Computed values

LDA predicts that KSrFe4As4 in C2/m has a density of states within about 0.2 eV of the Fermi level of 0.791 states/eV per atom.